Calculated properties

Task: estimate the r2SCAN meta-GGA result for hexagonal Dy-Pt-In compound DyPt₄In₄ [P6₃/mmc].
Answer: bare Drude plasma energy 5.10 eV, unscreened plasma energy (minimum over polarisation directions) 2.88 eV, lowest plasmon energy ħω_pl 12.52 eV, plasmonic FOM (−Re ε/Im ε) at 633 nm 0.29, fraction of incident sunlight absorbed by an opaque specimen 40 % and luminous transmittance T_lum for a 10 nm thin film 31 %

Task: estimate the r2SCAN meta-GGA result for triclinic Sc-Ta-Nb compound ScTaNb₄ [P1̄].
Answer: bare Drude plasma energy 4.89 eV, unscreened plasma energy (minimum over polarisation directions) 3.93 eV, lowest plasmon energy ħω_pl 19.71 eV, plasmonic FOM (−Re ε/Im ε) at 633 nm 0.56, fraction of incident sunlight absorbed by an opaque specimen 33 % and luminous transmittance T_lum for a 10 nm thin film 24 %

Task: estimate the r2SCAN meta-GGA result for monoclinic Sc-Pt-In-Ga compound Sc₂Pt₂InGa₃ [Cm].
Answer: bare Drude plasma energy 4.09 eV, unscreened plasma energy (minimum over polarisation directions) 3.42 eV, lowest plasmon energy ħω_pl 14.09 eV, fraction of incident sunlight absorbed by an opaque specimen 44 %, luminous transmittance T_lum for a 10 nm thin film 24 % and hyperbolic window width 0.00 eV

Q: What does r2SCAN meta-GGA give for orthorhombic W-Ru-Pt compound W₃Ru₃Pt₂ [Pmmm]?
A: The bare Drude plasma energy is 4.93 eV, the unscreened plasma energy (minimum over polarisation directions) is 4.39 eV, the lowest plasmon energy ħω_pl is 13.77 eV, the plasmonic FOM (−Re ε/Im ε) at 633 nm is 0.11, the fraction of incident sunlight absorbed by an opaque specimen is 33 % and the luminous transmittance T_lum for a 10 nm thin film is 11 %.

Q: What does r2SCAN meta-GGA give for rhombohedral Sc-Ag-Zn compound Sc₂Ag₂Zn₁₅ [R3̄m]?
A: The bare Drude plasma energy is 4.25 eV, the unscreened plasma energy (minimum over polarisation directions) is 3.85 eV, the lowest plasmon energy ħω_pl is 12.18 eV, the plasmonic FOM (−Re ε/Im ε) at 633 nm is 0.03, the fraction of incident sunlight absorbed by an opaque specimen is 35 % and the luminous transmittance T_lum for a 10 nm thin film is 21 %.

Q: What does r2SCAN meta-GGA give for orthorhombic Mg-Pd-Bi compound Mg₆Pd₂Bi [Immm]?
A: The bare Drude plasma energy is 3.99 eV, the unscreened plasma energy (minimum over polarisation directions) is 3.76 eV, the lowest plasmon energy ħω_pl is 10.82 eV, the plasmonic FOM (−Re ε/Im ε) at 633 nm is 0.78, the fraction of incident sunlight absorbed by an opaque specimen is 28 % and the luminous transmittance T_lum for a 10 nm thin film is 26 %.

Task: estimate the r2SCAN meta-GGA result for orthorhombic Ba-In compound Ba₃In₁₁ [Immm].
Answer: bare Drude plasma energy 3.91 eV, unscreened plasma energy (minimum over polarisation directions) 3.38 eV, lowest plasmon energy ħω_pl 10.57 eV, plasmonic FOM (−Re ε/Im ε) at 633 nm 0.33, fraction of incident sunlight absorbed by an opaque specimen 33 % and luminous transmittance T_lum for a 10 nm thin film 19 %

Q: What does r2SCAN meta-GGA give for monoclinic Sc-Pt-In-Ga compound Sc₂Pt₂In₃Ga [Cm]?
A: The bare Drude plasma energy is 3.81 eV, the unscreened plasma energy (minimum over polarisation directions) is 3.15 eV, the lowest plasmon energy ħω_pl is 13.04 eV, the plasmonic FOM (−Re ε/Im ε) at 633 nm is 0.02, the fraction of incident sunlight absorbed by an opaque specimen is 44 % and the luminous transmittance T_lum for a 10 nm thin film is 24 %.

Task: estimate the r2SCAN meta-GGA result for rhombohedral palladium phosphide Pd₇P₃ [R3̄].
Answer: bare Drude plasma energy 2.94 eV, unscreened plasma energy (minimum over polarisation directions) 2.87 eV, lowest plasmon energy ħω_pl 18.44 eV, plasmonic FOM (−Re ε/Im ε) at 633 nm 0.20, fraction of incident sunlight absorbed by an opaque specimen 43 % and luminous transmittance T_lum for a 10 nm thin film 32 %

Q: What does r2SCAN meta-GGA give for PdSb [P21/m]?
A: The bare Drude plasma energy is 6.80 eV, the unscreened plasma energy (minimum over polarisation directions) is 5.73 eV, the lowest plasmon energy ħω_pl is 16.18 eV, the plasmonic FOM (−Re ε/Im ε) at 633 nm is 0.69, the fraction of incident sunlight absorbed by an opaque specimen is 28 % and the luminous transmittance T_lum for a 10 nm thin film is 22 %.

Task: estimate the r2SCAN meta-GGA result for tetragonal Sc-Zr-Ag compound Sc₂Zr₂Ag [I4/mmm].
Answer: bare Drude plasma energy 3.62 eV, unscreened plasma energy (minimum over polarisation directions) 3.01 eV, lowest plasmon energy ħω_pl 13.71 eV, plasmonic FOM (−Re ε/Im ε) at 633 nm 0.45, fraction of incident sunlight absorbed by an opaque specimen 37 % and luminous transmittance T_lum for a 10 nm thin film 30 %

Task: estimate the r2SCAN meta-GGA result for tetragonal Pt-Cu-In compound PtCuIn [P4/nmm].
Answer: bare Drude plasma energy 6.83 eV, unscreened plasma energy (minimum over polarisation directions) 6.35 eV, lowest plasmon energy ħω_pl 12.63 eV, plasmonic FOM (−Re ε/Im ε) at 633 nm 1.3, fraction of incident sunlight absorbed by an opaque specimen 23 % and luminous transmittance T_lum for a 10 nm thin film 36 %